When triclinic Ca(AsF₆)F (No. 2) is calculated with r2SCAN, the As–F nearest-neighbor distance is 1.70 Å and the Ca–F nearest-neighbor distance is 2.26 Å. When SrLa5Mg4 (P4/mmm) is calculated with r2SCAN, the La–Mg nearest-neighbor distance is 3.42 Å and the closest Sr–Sr contact distance is 4.00 Å. When monoclinic Na₄FeRhO₆ (No. 5) is calculated with r2SCAN+U, the Rh–O nearest-neighbor distance is 1.98 Å, the Fe–O nearest-neighbor distance is 2.04 Å and the Na–O nearest-neighbor distance is 2.23 Å. We ran r2SCAN on cubic SrYIr₄ (No. 216) and found that its closest Ir–Ir contact distance is 2.69 Å, its Sr–Ir nearest-neighbor distance is 3.16 Å and its Y–Ir nearest-neighbor distance is 3.16 Å.